Relaxed structures from a DFT study of Fe on Ga's site at the Sb core of the 90° Shockley partial in GaSb (F-43m)

They can include metastable forms and reference structures, such as a clean host or a free molecule. Learned potentials proposed many of the starting structures, and made any amorphous part.

The defect in the dipole's cell (FeGa287Sb288, charge +1, net moment 4 μB), relaxed in r2SCAN:
576
Lattice="21.2393 -21.3152 0.0118 23.7565 21.3152 -0.032 0 0 17.3492" pbc="T T T"
Sb 22.11 -18.205 0.014
Ga 24.589 -17.307 0.015
Sb 16.954 -14.651 0.009
Sb 24.479 -14.649 0.01
Ga 19.463 -13.758 0.014
Ga 26.948 -13.715 0.005
Sb 11.879 -11.095 0.023
Sb 19.435 -11.092 0.01
Sb 26.918 -11.072 0.001
Ga 21.944 -10.209 0.007
Sb 29.436 -7.555 -0.004
Sb 21.984 -7.546 0.007
Ga 24.492 -6.655 0.003
Ga 31.929 -6.682 0.016
Ga 9.309 -6.62 0.019
Ga 16.982 -6.647 0.001
Sb 39.216 -4.116 -0.007
Sb 9.217 -3.952 0.02
Sb 17.107 -3.983 -0.004
Sb 24.618 -3.993 0.003
Sb 31.998 -4.031 0.014
Ga 4.152 -3.101 0.021
Ga 19.657 -3.109 0.001
Ga 27.13 -3.093 -0.007
Sb 20.013 -0.46 0.002
Ga 1.225 0.45 0.034
Sb 38.308 3.032 -0.013
Sb 22.859 3.103 -0.002
Sb 15.52 3.231 0.001
Ga 33.066 3.933 0.046
Ga 25.383 4.009 -0.005
Ga 40.804 3.998 -0.015
Ga 17.998 4.053 0.001
Sb 33.088 6.622 0.031
Sb 18.07 6.687 0.007
Sb 25.504 6.668 -0.001
Ga 28.027 7.549 0.002
Ga 35.622 7.522 -0.006
Ga 20.556 7.561 -0.001
Sb 13.123 10.183 -0.014
Sb 20.579 10.208 0.005
Sb 28.066 10.215 0.001
Ga 15.61 11.047 0.026
Ga 23.066 11.107 -0.005
Ga 30.583 11.103 0.014
Sb 23.027 13.764 -0.006
Sb 30.558 13.774 -0.002
Ga 18.061 14.564 -0.006
Ga 25.52 14.656 -0.009
Sb 25.41 17.317 -0.016
Ga 20.405 18.183 -0.014
Sb 3.768 -0.444 0.1
Ga 8.595 0.434 0.082
Sb 15.583 13.684 0.066
Ga 34.497 -3.202 0.194
Ga 14.95 0.67 0.336
Sb 35.038 -0.619 0.665
Ga 12.659 0.66 1.34
Sb 13.231 -3.859 2.007
Sb 37.637 -0.67 1.951
Sb 11.874 3.15 2.027
Sb 30.625 -11.097 2.147
Ga 13.174 -6.551 2.098
Ga 15.858 -3.047 2.144
Sb 31.122 -0.494 2.115
Ga 26.286 0.458 2.089
Ga 42.499 0.466 2.134
Ga 7.028 4.057 2.124
Ga 14.289 4.142 2.134
Ga 9.415 7.589 2.103
Sb 18.367 -18.197 2.174
Ga 20.859 -17.297 2.181
Sb 20.738 -14.642 2.178
Sb 28.183 -14.619 2.155
Ga 15.643 -13.802 2.179
Ga 23.232 -13.757 2.174
Sb 15.646 -11.11 2.172
Sb 23.194 -11.099 2.171
Ga 33.126 -10.282 2.162
Ga 10.623 -10.162 2.195
Ga 18.168 -10.211 2.181
Ga 25.685 -10.203 2.173
Sb 33.117 -7.656 2.165
Sb 10.636 -7.463 2.183
Sb 18.211 -7.535 2.187
Sb 25.716 -7.55 2.17
Ga 20.738 -6.66 2.177
Ga 28.212 -6.67 2.161
Sb 5.457 -3.965 2.198
Sb 20.869 -3.994 2.184
Sb 28.313 -4.014 2.161
Ga 38.014 -3.278 2.182
Ga 23.397 -3.096 2.168
Ga 30.809 -3.149 2.18
Ga 7.968 -3.023 2.231
Sb 16.41 -0.429 2.244
Sb 23.734 -0.445 2.15
Ga 18.904 0.445 2.202
Ga 5.078 0.459 2.25
Sb 4.589 3.104 2.173
Sb 19.152 3.102 2.173
Sb 26.637 3.107 2.154
Ga 36.911 3.838 2.159
Ga 21.649 3.997 2.169
Ga 29.207 3.967 2.158
Sb 29.295 6.645 2.164
Sb 36.876 6.557 2.154
Sb 21.768 6.654 2.169
Sb 14.35 6.754 2.172
Ga 31.837 7.515 2.209
Ga 16.848 7.557 2.176
Ga 24.266 7.559 2.167
Sb 16.854 10.191 2.191
Sb 24.308 10.221 2.168
Sb 31.866 10.21 2.183
Ga 19.336 11.078 2.175
Ga 26.813 11.115 2.167
Sb 19.295 13.723 2.176
Sb 26.791 13.781 2.163
Ga 21.768 14.635 2.164
Ga 29.299 14.684 2.17
Sb 21.654 17.29 2.154
Ga 24.124 18.194 2.151
Sb 23.768 20.854 2.157
Ga 35.593 -6.807 2.276
Sb 34.268 3.003 2.275
Sb 35.565 -4.179 2.375
Sb 7.668 -0.359 2.415
Ga 33.586 0.408 2.604
Sb 12.669 -0.378 3.872
Ga 12.076 -2.976 4.228
Ga 29.883 0.446 4.232
Ga 38.662 0.441 4.203
Ga 10.672 4.103 4.227
Sb 16.96 -14.654 4.343
Sb 24.471 -14.654 4.344
Ga 19.469 -13.763 4.345
Ga 26.952 -13.767 4.339
Sb 19.441 -11.1 4.343
Sb 26.902 -11.12 4.337
Ga 29.386 -10.251 4.322
Ga 14.39 -10.162 4.33
Ga 21.948 -10.216 4.34
Sb 21.988 -7.555 4.339
Sb 29.383 -7.618 4.33
Sb 14.411 -7.466 4.305
Ga 31.884 -6.844 4.334
Ga 24.491 -6.657 4.336
Sb 31.885 -4.228 4.331
Sb 24.615 -3.999 4.332
Ga 19.623 -3.088 4.349
Ga 27.122 -3.107 4.326
Sb 27.391 -0.452 4.301
Sb 41.235 -0.466 4.256
Ga 1.241 0.46 4.329
Sb 15.439 3.101 4.28
Sb 22.871 3.102 4.334
Sb 38.308 3.087 4.316
Sb 8.199 3.225 4.326
Ga 17.926 3.981 4.334
Ga 25.397 4.005 4.324
Ga 40.827 3.999 4.307
Sb 18.038 6.637 4.344
Sb 10.651 6.734 4.258
Sb 25.518 6.67 4.33
Ga 20.529 7.526 4.336
Ga 35.626 7.502 4.333
Ga 13.127 7.597 4.339
Ga 28.041 7.563 4.327
Sb 13.117 10.221 4.342
Sb 20.565 10.179 4.338
Sb 28.09 10.237 4.33
Ga 23.051 11.09 4.336
Ga 30.612 11.149 4.34
Sb 23.015 13.749 4.332
Sb 30.622 13.838 4.331
Ga 25.507 14.643 4.328
Sb 25.388 17.301 4.321
Ga 20.414 18.197 4.32
Sb 22.114 -18.202 4.35
Ga 24.593 -17.304 4.352
Sb 11.88 -11.11 4.355
Ga 16.957 -6.61 4.353
Ga 9.391 -6.5 4.36
Sb 39.225 -4.084 4.37
Sb 17.049 -3.936 4.363
Sb 9.414 -3.788 4.361
Ga 4.119 -3.114 4.353
Sb 3.752 -0.454 4.353
Sb 19.991 -0.439 4.422
Ga 15.154 0.429 4.394
Ga 22.542 0.45 4.357
Sb 30.436 3.064 4.355
Sb 33.089 6.594 4.405
Ga 15.621 11.03 4.369
Sb 15.604 13.657 4.408
Ga 18.06 14.586 4.354
Ga 34.297 -3.287 4.542
Ga 33.06 3.895 4.456
Ga 8.784 0.659 4.683
Sb 33.802 -0.696 5.074
Ga 11.068 0.646 5.693
Sb 31.148 -0.669 6.263
Sb 37.672 -0.508 6.437
Ga 42.496 0.455 6.423
Sb 11.821 3.136 6.375
Ga 9.424 7.575 6.446
Sb 18.349 -18.206 6.516
Ga 20.846 -17.308 6.519
Sb 20.729 -14.65 6.519
Sb 28.18 -14.611 6.524
Ga 23.225 -13.768 6.517
Ga 15.695 -13.747 6.512
Sb 15.669 -11.074 6.497
Sb 23.184 -11.11 6.513
Sb 30.628 -11.103 6.489
Ga 33.117 -10.251 6.523
Ga 10.624 -10.172 6.524
Ga 18.189 -10.199 6.509
Ga 25.674 -10.22 6.504
Sb 25.697 -7.569 6.507
Sb 33.11 -7.625 6.531
Sb 10.636 -7.473 6.524
Sb 18.229 -7.534 6.504
Ga 20.752 -6.659 6.506
Ga 28.191 -6.71 6.502
Ga 13.17 -6.556 6.494
Sb 28.257 -4.066 6.505
Sb 5.431 -3.995 6.512
Sb 20.882 -3.999 6.503
Sb 13.219 -3.862 6.481
Ga 30.748 -3.271 6.483
Ga 37.966 -3.174 6.512
Ga 23.41 -3.102 6.503
Ga 7.931 -3.047 6.509
Sb 23.756 -0.453 6.514
Ga 26.265 0.476 6.492
Sb 4.586 3.118 6.512
Sb 19.127 3.09 6.508
Sb 26.62 3.121 6.503
Ga 14.306 4.003 6.465
Ga 21.638 3.982 6.498
Ga 29.172 4.004 6.494
Ga 37.037 3.981 6.526
Ga 7.038 4.069 6.522
Sb 21.761 6.643 6.503
Sb 14.329 6.653 6.488
Sb 29.282 6.67 6.505
Sb 36.944 6.652 6.503
Ga 16.818 7.521 6.512
Ga 24.263 7.544 6.497
Ga 31.819 7.545 6.54
Sb 16.844 10.163 6.535
Sb 24.305 10.207 6.501
Sb 31.86 10.228 6.516
Ga 19.331 11.05 6.507
Ga 26.81 11.098 6.498
Sb 19.304 13.696 6.505
Sb 26.779 13.762 6.494
Ga 21.768 14.64 6.499
Ga 29.285 14.659 6.492
Sb 21.66 17.3 6.492
Ga 24.132 18.205 6.491
Sb 23.802 20.869 6.469
Ga 35.6 -6.803 6.582
Ga 15.813 -3.01 6.555
Sb 7.334 -0.431 6.615
Ga 18.678 0.447 6.582
Ga 4.853 0.457 6.558
Sb 34.516 3.058 6.634
Sb 35.569 -4.173 6.652
Sb 16.075 -0.349 6.737
Ga 35.243 0.484 6.952
Sb 11.065 -0.412 8.206
Ga 30.141 0.451 8.548
Sb 14.444 -7.515 8.641
Ga 11.721 -3.006 8.554
Sb 27.554 -0.454 8.596
Sb 41.386 -0.468 8.627
Ga 38.899 0.428 8.563
Sb 30.472 3.095 8.636
Ga 10.687 4.085 8.561
Sb 10.643 6.713 8.613
Sb 22.109 -18.205 8.691
Ga 24.588 -17.308 8.69
Sb 16.963 -14.641 8.688
Sb 24.478 -14.65 8.685
Ga 19.471 -13.752 8.69
Ga 26.947 -13.717 8.68
Sb 11.88 -11.099 8.698
Sb 19.438 -11.088 8.686
Sb 26.916 -11.074 8.677
Ga 14.402 -10.196 8.671
Ga 21.946 -10.207 8.682
Ga 29.41 -10.207 8.658
Sb 29.429 -7.561 8.672
Sb 21.984 -7.545 8.683
Ga 24.492 -6.656 8.678
Ga 31.922 -6.696 8.693
Ga 9.309 -6.62 8.692
Ga 16.982 -6.647 8.677
Sb 39.21 -4.105 8.658
Sb 9.218 -3.952 8.694
Sb 17.107 -3.984 8.671
Sb 24.615 -3.994 8.679
Sb 31.973 -4.046 8.695
Ga 4.153 -3.1 8.695
Ga 19.658 -3.11 8.677
Ga 27.127 -3.097 8.672
Sb 20.013 -0.461 8.677
Ga 1.229 0.452 8.711
Ga 22.527 0.454 8.659
Sb 8.263 3.112 8.661
Sb 22.857 3.102 8.672
Sb 38.338 3.056 8.687
Sb 15.519 3.23 8.676
Ga 33.077 3.908 8.747
Ga 25.381 4.009 8.669
Ga 40.833 4.012 8.669
Ga 17.997 4.052 8.675
Sb 33.094 6.605 8.698
Sb 18.069 6.686 8.682
Sb 25.502 6.668 8.672
Ga 35.626 7.517 8.674
Ga 13.131 7.554 8.652
Ga 20.556 7.558 8.673
Ga 28.024 7.55 8.674
Sb 13.123 10.183 8.662
Sb 20.581 10.204 8.678
Sb 28.065 10.216 8.673
Ga 15.611 11.044 8.702
Ga 23.067 11.106 8.669
Ga 30.581 11.106 8.683
Sb 15.585 13.68 8.744
Sb 23.028 13.763 8.668
Sb 30.558 13.777 8.67
Ga 18.059 14.569 8.662
Ga 25.521 14.656 8.665
Sb 25.413 17.317 8.659
Ga 20.405 18.18 8.661
Sb 3.771 -0.444 8.775
Ga 8.595 0.434 8.756
Ga 34.476 -3.257 8.869
Ga 14.95 0.669 9.01
Sb 34.995 -0.677 9.38
Ga 12.659 0.659 10.014
Sb 37.632 -0.661 10.611
Sb 13.231 -3.859 10.681
Sb 11.874 3.15 10.702
Sb 28.183 -14.619 10.83
Sb 15.646 -11.109 10.849
Sb 23.195 -11.099 10.847
Sb 30.625 -11.097 10.823
Ga 33.126 -10.282 10.838
Ga 25.685 -10.202 10.848
Sb 33.116 -7.655 10.844
Sb 25.716 -7.549 10.846
Ga 28.211 -6.67 10.838
Ga 13.175 -6.55 10.772
Sb 28.312 -4.014 10.839
Ga 38.005 -3.278 10.846
Ga 23.397 -3.096 10.845
Ga 15.859 -3.047 10.819
Sb 31.116 -0.493 10.794
Sb 23.733 -0.445 10.826
Ga 26.285 0.459 10.769
Ga 42.507 0.467 10.819
Sb 4.589 3.104 10.848
Sb 19.152 3.102 10.847
Sb 26.637 3.108 10.825
Ga 21.648 3.996 10.843
Ga 29.206 3.972 10.833
Ga 7.029 4.057 10.799
Ga 14.289 4.142 10.809
Sb 29.294 6.649 10.834
Sb 36.878 6.558 10.837
Sb 21.768 6.653 10.844
Sb 14.35 6.753 10.847
Ga 9.415 7.589 10.778
Ga 24.266 7.559 10.842
Sb 24.308 10.221 10.842
Sb 31.865 10.215 10.848
Ga 19.336 11.077 10.845
Ga 26.813 11.116 10.84
Sb 19.297 13.722 10.843
Sb 26.791 13.781 10.838
Ga 21.769 14.633 10.837
Ga 29.3 14.684 10.843
Sb 21.657 17.288 10.827
Ga 24.126 18.194 10.824
Sb 23.773 20.854 10.834
Sb 18.372 -18.197 10.861
Ga 20.863 -17.296 10.862
Sb 20.739 -14.642 10.855
Ga 15.645 -13.801 10.858
Ga 23.233 -13.756 10.851
Ga 10.623 -10.161 10.868
Ga 18.168 -10.21 10.857
Sb 10.637 -7.462 10.856
Sb 18.211 -7.535 10.863
Ga 20.738 -6.659 10.853
Sb 5.458 -3.965 10.872
Sb 20.869 -3.994 10.86
Ga 30.807 -3.148 10.87
Ga 7.968 -3.023 10.906
Sb 16.411 -0.429 10.919
Ga 18.904 0.445 10.877
Ga 5.08 0.46 10.926
Ga 36.917 3.841 10.855
Ga 31.834 7.523 10.87
Ga 16.848 7.557 10.851
Sb 16.855 10.19 10.867
Ga 35.593 -6.811 10.953
Sb 34.272 3.003 10.973
Sb 35.56 -4.182 11.061
Sb 7.669 -0.359 11.09
Ga 33.565 0.419 11.32
Sb 12.67 -0.378 12.547
Ga 12.076 -2.976 12.902
Sb 41.224 -0.472 12.923
Ga 38.636 0.414 12.933
Ga 29.891 0.452 12.919
Ga 10.673 4.103 12.901
Sb 10.652 6.733 12.933
Sb 22.117 -18.202 13.028
Ga 24.596 -17.303 13.028
Sb 16.954 -14.661 13.022
Sb 24.473 -14.652 13.02
Ga 19.464 -13.767 13.021
Ga 26.954 -13.764 13.014
Sb 11.88 -11.105 13.03
Sb 19.439 -11.103 13.019
Sb 26.906 -11.116 13.012
Ga 14.39 -10.16 13.006
Ga 21.947 -10.217 13.016
Ga 29.39 -10.244 12.997
Sb 21.989 -7.556 13.015
Sb 29.391 -7.609 13.006
Sb 14.412 -7.464 12.979
Ga 31.892 -6.826 13.012
Ga 24.491 -6.656 13.012
Ga 16.957 -6.609 13.028
Ga 9.391 -6.5 13.034
Sb 31.908 -4.207 13.014
Sb 39.229 -4.092 13.031
Sb 24.617 -3.998 13.008
Sb 17.05 -3.935 13.038
Sb 9.414 -3.788 13.036
Ga 4.12 -3.115 13.028
Ga 19.623 -3.087 13.024
Ga 27.124 -3.104 13.005
Sb 3.755 -0.455 13.029
Sb 27.399 -0.449 12.977
Ga 1.244 0.459 13.006
Ga 22.544 0.451 13.034
Sb 15.439 3.101 12.955
Sb 22.872 3.103 13.008
Sb 30.434 3.076 13.025
Sb 38.291 3.067 13.015
Sb 8.2 3.225 13.001
Ga 17.926 3.982 13.009
Ga 25.398 4.005 12.998
Ga 40.81 3.99 12.989
Sb 18.039 6.637 13.019
Sb 25.519 6.671 13.004
Ga 20.529 7.528 13.01
Ga 35.623 7.508 13.013
Ga 13.127 7.598 13.014
Ga 28.042 7.563 13.001
Sb 13.117 10.221 13.018
Sb 20.565 10.181 13.011
Sb 28.09 10.238 13.004
Ga 15.62 11.034 13.044
Ga 23.052 11.09 13.01
Ga 30.612 11.148 13.012
Sb 23.015 13.749 13.007
Sb 30.622 13.838 13.005
Ga 18.062 14.583 13.019
Ga 25.507 14.642 13.003
Sb 25.388 17.3 12.996
Ga 20.415 18.195 12.991
Sb 19.992 -0.439 13.098
Ga 15.154 0.429 13.068
Ga 33.045 3.942 13.134
Sb 33.078 6.625 13.064
Sb 15.603 13.661 13.087
Ga 34.312 -3.227 13.221
Ga 8.784 0.658 13.359
Sb 33.902 -0.626 13.784
Ga 11.068 0.646 14.368
Sb 31.194 -0.649 14.929
Sb 37.583 -0.575 15.115
Ga 42.486 0.448 15.095
Sb 11.822 3.136 15.05
Ga 14.306 4.003 15.14
Ga 9.424 7.576 15.12
Sb 23.797 20.868 15.141
Sb 18.344 -18.211 15.19
Ga 20.841 -17.311 15.194
Sb 20.727 -14.652 15.194
Sb 28.181 -14.611 15.199
Ga 15.678 -13.756 15.187
Ga 23.224 -13.768 15.191
Sb 15.664 -11.079 15.171
Sb 23.185 -11.109 15.188
Sb 30.629 -11.102 15.164
Ga 10.623 -10.168 15.199
Ga 18.184 -10.202 15.184
Ga 25.676 -10.217 15.178
Ga 33.117 -10.249 15.198
Sb 25.702 -7.566 15.182
Sb 33.112 -7.623 15.206
Sb 10.636 -7.47 15.199
Sb 18.227 -7.536 15.179
Ga 20.751 -6.66 15.181
Ga 28.196 -6.701 15.177
Ga 13.17 -6.554 15.169
Sb 28.272 -4.057 15.179
Sb 5.431 -3.997 15.188
Sb 20.882 -3.999 15.178
Sb 13.219 -3.861 15.156
Ga 30.762 -3.244 15.159
Ga 37.998 -3.191 15.185
Ga 23.409 -3.102 15.178
Ga 7.93 -3.048 15.184
Ga 15.813 -3.009 15.229
Sb 23.759 -0.453 15.19
Ga 4.854 0.456 15.234
Ga 26.27 0.475 15.169
Sb 4.588 3.118 15.187
Sb 19.128 3.09 15.183
Sb 26.619 3.121 15.177
Ga 36.95 3.949 15.197
Ga 21.64 3.984 15.173
Ga 29.169 4.006 15.169
Ga 7.04 4.069 15.197
Sb 21.762 6.646 15.178
Sb 36.929 6.636 15.179
Sb 14.33 6.653 15.163
Sb 29.282 6.672 15.18
Ga 16.818 7.523 15.187
Ga 24.265 7.545 15.172
Ga 31.817 7.552 15.216
Sb 16.844 10.165 15.209
Sb 24.305 10.207 15.176
Sb 31.858 10.233 15.191
Ga 19.33 11.054 15.18
Ga 26.811 11.097 15.173
Sb 19.302 13.699 15.178
Sb 26.779 13.762 15.17
Ga 21.767 14.639 15.174
Ga 29.286 14.656 15.168
Sb 21.658 17.298 15.166
Ga 24.13 18.205 15.165
Ga 35.595 -6.785 15.257
Sb 35.579 -4.158 15.326
Sb 7.335 -0.431 15.29
Ga 18.678 0.448 15.256
Sb 34.419 3.037 15.274
Sb 16.075 -0.349 15.412
Fe 35.269 0.563 15.684
Sb 11.065 -0.412 16.881
Ga 11.722 -3.006 17.229
Ga 38.861 0.393 17.209
Ga 30.161 0.45 17.203
Ga 10.688 4.085 17.235
Ga 14.401 -10.194 17.344
Ga 29.413 -10.201 17.332
Sb 14.444 -7.514 17.316
Sb 27.566 -0.452 17.272
Sb 41.369 -0.471 17.295
Ga 22.528 0.454 17.333
Sb 8.264 3.111 17.336
Sb 30.468 3.099 17.312
Sb 10.643 6.713 17.287
Ga 13.131 7.554 17.326
